* MgCaSrTeO<sub>6</sub> [Pc]: DFT (r2SCAN) magnetic moment 0.0 μB/atom
* Er-Pd-Ga compound ErPdGa<sub>2</sub> [Cmcm]: DFT (r2SCAN) (remark: 4f moments left out) magnetic moment 0.0 μB/atom
* ordered Na<sub>0.5</sub>Li<sub>1.5</sub>Nb<sub>4</sub>O<sub>11</sub> [P1]: r2SCANh magnetic moment 0.0 μB/atom
* Mg2CdZn2S5 [I-4m2]: DFT (r2SCAN) magnetic moment 0.0 μB/atom
* Hf<sub>3</sub>Si<sub>2</sub> (hafnium silicide) [P4/mbm]: DFT-PBEsol magnetic moment 0.0 μB/atom
* Ag<sub>3</sub>SiS<sub>4</sub> [I-42m]: r2SCAN+rVV10 magnetic moment 0.0 μB/atom
* lithium uranate [Pnma]: DFT (r2SCAN) magnetic moment 0.0 μB/atom
* In<sub>8</sub>RhP<sub>7</sub>F<sub>48</sub> [P1]: DFT (r2SCAN) (remark: the magnetic order is undecided) magnetic moment 0.0 μB/atom